We ran PBE0-D3(BJ) on the gas-phase reaction TaCl4(OEt) → TaCl4 + OEt and found that its Ta-O bond length to the leaving ligand in the reactant is 1.816 Å, its total bond order to the leaving ligand (Wiberg-Mayer analysis) is 1.20, its relaxed stretching force constant of the bond being broken is 472 N/m, its Bader charge of the leaving ligand in the reactant is -0.45 e and its unrelaxed electronic dissociation energy is 493 kJ mol⁻¹.
We ran r2SCAN+rVV10 on rev-vdW-DF2 geometries on an ordered monolayer of the thiol C10H5F17S (R-SH → RS* + H*, R = 1H,1H,2H,2H-perfluorodecyl, H* on a surface anion) on clean (-111) surface of monoclinic ZrO2 (packing density 2.25 molecules/nm², 1 per supercell) (remark: this kind of calculation missed its lab check; such changes were mostly too negative) and found that its surface-dipole contribution to the work function change on coating (vacuum-level step, no band bending) is 0.62 eV.